Simulation summary

## gaseous triethoxyphosphine (P(OEt)3), C atom (bonded to 2 H, O and C; one of 3 alike), isolated molecule
RPBE ΔSCF on r2SCAN+rVV10 geometries results
C 1s ionization potential (IP, relative to vacuum, aligned to one experimental line): 291.99 eV
XPS chemical shift of C 1s vs. C bonded to 4 H in CH4(g): 1.15 eV

## hydroxylated m-HfO2(001) at a bridging OH coverage of 7.6 nm⁻², C atom (in C5H7O2; bonded to 3 H and C; one of 2 alike) of reacted acetylacetone (enol) (split into C5H7O2 (on Hf) and H (on O)), coverage 0.95 per nm²
PBEsol ΔSCF on r2SCAN+rVV10 geometries results
remark: its lab check passed, but had no case like this; other products may be lower
C 1s XPS peak position on a binding-energy scale zeroed at the adsorbate-free surface's vacuum level and calibrated with one measured line: 289.82 eV

## pristine C54 TiSi2(001), C atom (bonded to H, 2 C and Ru; one of 4 alike) of intact adsorbed RuCp2, coverage 0.64 per nm²
r2SCAN ΔSCF on r2SCAN+rVV10 geometries results
remark: its lab check passed, but had no case like this; the thin slab distorts; the surface is metastable, as it has a lower form; partly dissociated, with a bond stretched by over 18%
binding energy E_b of the carbon 1s level with respect to the Fermi energy after calibration to one experimental line: 284.87 eV

## bare (010) surface of NiSi (space group Pnma, b < a and b < c), C atom (bonded to 2 H, C and S) of intact adsorbed EtSH, coverage 0.89 per nm²
r2SCAN ΔSCF on r2SCAN+rVV10 geometries results
remark: its lab check passed, but had no case like this; the thin slab distorts; the surface is metastable, as it has a lower form; at best metastable, as a reacted form is lower
binding energy E_b of the carbon 1s level with respect to the Fermi energy after calibration to one experimental line: 285.55 eV

## Ru(0001) with a quarter monolayer of atomic oxygen adsorbed at hcp hollows in a (2×2) arrangement, C atom (in C2H6N; bonded to 3 H and N; C-N 1.47 Å) of the adsorbed product of the step Hf(NMe2)4 → Hf(NMe2)3* + NMe2*, coverage 0.99 per nm²
r2SCAN ΔSCF on r2SCAN+rVV10 geometries results
remark: its lab check passed, but had no case like this; the product may have lower forms
binding energy E_b of the carbon 1s level with respect to the Fermi energy after calibration to one experimental line: 285.24 eV

## α-cristobalite SiO2(101) surface with 4.9 single silanol groups per nm², C atom (bonded to 3 H and 2 Al) of intact adsorbed Al2Me6, coverage 0.61 per nm²
r2SCAN ΔSCF on r2SCAN+rVV10 geometries results
remark: its lab check passed, but had no case like this; partly dissociated, with a bond stretched by over 18%
C 1s XPS peak position on a binding-energy scale zeroed at the adsorbate-free surface's vacuum level and calibrated with one measured line: 289.39 eV

## bare (110)-oriented molybdenum surface, C atom (bonded to 3 H and C; one of 3 alike) of intact adsorbed tBuCOOH, coverage 0.89 per nm²
RPBE ΔSCF on r2SCAN+rVV10 geometries results
remark: its lab check passed, but had no case like this
binding energy E_b of the carbon 1s level with respect to the Fermi energy after calibration to one experimental line: 284.56 eV

## clean cubic TaN(100) in a distorted geometry, C atom (bonded to 3 H and Si, and to Ta of the surface; one of 2 alike) of intact adsorbed SiMe3(NHSiMe3), coverage 0.65 per nm²
PBEsol ΔSCF on r2SCAN+rVV10 geometries results
remark: its lab check passed, but had no case like this; the thin slab distorts; the surface is metastable, as it has a lower form; the slab is probably too thin, so it may be 0.4 eV off; at best metastable, as a reacted form is lower; the hole is probably overscreened in this small cell
binding energy E_b of the carbon 1s level with respect to the Fermi energy after calibration to one experimental line: 285.30 eV

## bare (100) face of TaC, surface C atom (bonded to 5 Ta; level with the surface's top heavy atom; one of 13 alike)
RPBE ΔSCF on r2SCAN+rVV10 geometries results
remark: its lab check passed, but had no case like this
binding energy E_b of the carbon 1s level with respect to the Fermi energy after calibration to one experimental line: 282.91 eV
C 1s binding energy shift relative to the substrate peak: -0.30 eV

## amorphous Al2O3 with 7.2 OH per nm², C atom (bonded to 3 H and C) of intact adsorbed EtOH, coverage 0.90 per nm²
r2SCAN ΔSCF on r2SCAN+rVV10 geometries results
remark: one small patch, and a learned potential made the glass; the surface is metastable, as it has a lower form
C 1s XPS peak position on a binding-energy scale zeroed at the adsorbate-free surface's vacuum level and calibrated with one measured line: 290.67 eV

## bare (110) face of NiAl, C atom (bonded to H, N and 2 C; one of 2 alike) of intact adsorbed SiH3(NiPr2), coverage 1.08 per nm²
PBEsol ΔSCF on r2SCAN+rVV10 geometries results
remark: its lab check passed, but had no case like this; partly dissociated, with a bond stretched by over 18%; the hole is probably overscreened in this small cell
binding energy E_b of the carbon 1s level with respect to the Fermi energy after calibration to one experimental line: 285.75 eV

## adsorbate-free Si(100) with buckled Si-Si dimers in a p(2×2) arrangement, C atom (in C2H5S; bonded to 3 H and C) of reacted EtSH (split into C2H5S (on Si) and H (on Si)), coverage 0.85 per nm²
r2SCAN ΔSCF on r2SCAN+rVV10 geometries results
remark: its lab check passed, but had no case like this; other products may be lower
C 1s XPS peak position on a binding-energy scale zeroed at the adsorbate-free surface's vacuum level and calibrated with one measured line: 290.07 eV